DFT results

Crystal  Space group  Functional  Remark  Incompressibility [GPa]
FrCu3S2  P-3m1  PET-MAD-S 1.6+D3(BJ) (machine-learned potential)  doubtful: it relaxed to a cell whose proportions differ from the given one's by over 8%  16
BaHSI  P6_3mc  DFT-LDA  -  23
BaSc2FeO6  R-3  CHGNet 0.3.0 (machine-learned potential)  -  88
V2RhPt  Cmmm  r²SCAN  -  261